When interstitial H defect near the interface between SiO2 and Si(001) under a 1.5% tensile biaxial strain (on the a-SiO2 side, 1.2 Å from interface 1, bonds: 1 Si at charge +1, 1 H at charge -1) is calculated with TASK (remark: one site in one model; includes a wider rearrangement of the stack; its rebonding leaves an atom further out short of a bond; the defect moves or rebonds away from this site; not converged with the cell's size; its depth differs with its charge; the same calculation in HSE06 missed its lab check), the +1/-1 trap level above the silicon valence band edge is 0.45 eV.

We ran DFT-HSE06 on a Si vacancy decorated with 4 H atoms near the interface of Si3N4 on Si(001) (3.8 Å deep in Si, measured from interface 1) (remark: one site in one model; a metastable level; this method missed its lab check) and found that its +2/+1 trap level above the silicon valence band edge is 0.00 eV.

We ran HISS on the Cl-decorated V_O near the interface of HfO2/SiO2/Si(001) (0.1 Å into the amorphous SiO2 from interface 1, the upper (001) face of silicon against SiO2) (remark: one site in one model; one charge is only metastable; the passivant doesn't stay bonded at the defect; its rebonding leaves an atom further out short of a bond; its depth differs with its charge; the same calculation in HSE06 missed its lab check) and found that its 0/-1 trap level above the silicon valence band edge is -1.40 eV.

We ran HISS on interstitial Si near the interface of Si4O5N2 on Si(001) (1.6 Å into the Si from interface 1, bonded to 5 Si at charge +2, bonded to 4 Si at charge -1) (remark: one site in one model; one charge is only metastable; the defect moves or rebonds away from this site; the same calculation in HSE06 missed its lab check) and found that its 0/-1 trap level above the silicon valence band edge is 1.63 eV.

We ran DFT-HSE06 on Hf_Si close to the HfO2–Si(001) interface (2.7 Å into the Si from interface 2, the lower (001) face of Si against HfO2, at a site bonded to 4 Si) (remark: one site in one model; one charge is only metastable; not converged with the cell's size) and found that its +1/0 trap level above the silicon valence band edge is -0.07 eV, its (+1/0) charge transition level below the CBM of Si is 1.19 eV, its trap energy ET − EV for the +1/0 transition, with respect to the a-HfO2 valence band is 2.77 eV, its Ec − E(+1/0), amorphous HfO2 is 2.78 eV, its 0/-1 trap level above the silicon valence band edge is 1.34 eV and its (0/-1) charge transition level below the CBM of Si is -0.22 eV.

We ran DFT-HSE06 on a near-interface Si vacancy in Si2N2O/Si(001) (2.3 Å deep on the Si side of interface 1, 4 Si bonds at the site) (remark: one site in one model; one charge is only metastable; a nearby site is lower; a lower state of another sort isn't counted; includes a wider rearrangement of the stack; not converged with the cell's size; this method missed its lab check) and found that its 0/-2 trap level above the silicon valence band edge is 1.41 eV, its (0/-2) charge transition level below the CBM of Si is -0.28 eV, its trap energy ET − EV for the 0/-2 transition, with respect to the a-Si2N2O valence band is 2.90 eV and its Ec − E(0/-2), amorphous Si2N2O is 2.11 eV.

When an O vacancy near the interface of ZrO2/SiO2 on the Si(001) substrate (3.7 Å into the amorphous ZrO2 from interface 3, the second SiO2/ZrO2 interface, bonded to 3 zirconium atoms) is calculated with HISS (remark: one site in one model; a metastable level in HSE06; a lower structure may be missing; the same calculation in HSE06 missed its lab check), the +2/+1 trap level above the silicon valence band edge is 0.68 eV.

We ran DFT-r2SCAN on interstitial hydrogen near the interfaces of a Hf0.5Zr0.5O2/SiO2 bilayer dielectric on Si(001) (0.7 Å into the amorphous SiO2 from interface 2, the first interface of SiO2 with Hf0.5Zr0.5O2, bonded to 1 O at charge +1, bonded to 1 Hf + 1 Zr at charge -1) (remark: one site in one model; one charge is only metastable; the H stays a proton, with its electrons on the stack's own atoms; the same calculation in HSE06 missed its lab check) and found that its +1/0 trap level above the silicon valence band edge is 1.19 eV.

We ran TASK on H interstitial close to the Si(001)/Al2O3 interface (0.5 Å into the amorphous Al2O3 from interface 1, the upper (001) face of Si against Al2O3, bonded to 1 O at charge +1, bonded to 1 Al at charge -1) (remark: one site in one model; a metastable level in HSE06; its rebonding leaves an atom further out short of a bond; the same calculation in HSE06 missed its lab check) and found that its 0/-1 trap level above the silicon valence band edge is 0.95 eV.